## clean TiN(100) versus amorphous Al2O3 with a surface OH density of 7.2 per nm², initial uptake of WF6 after the inhibitor acetic acid (100 Pa; a layer with a one-molecule gap in each cell wherever it stays), precursor partial pressure 10 Pa
transition-state theory on rev-vdW-DF2//r2SCAN+rVV10 (no better than guessing on published processes) results
remark: this method missed its lab check on sticking probabilities; first steps on ideal surfaces, not a film's selectivity; one patch of a glass that a learned potential made; the limits are for a further step that takes 1 s or no time; the slab has a lower form; this approach missed its lab check on selectivity; uptake on TiN(100) is rough
lower-bound log₁₀ uptake-rate ratio, TiN(100)/Al2O3, at 250 °C: -4.1
upper bound of the log10 uptake-rate ratio of TiN(100) to Al2O3 at 250 °C: 18.3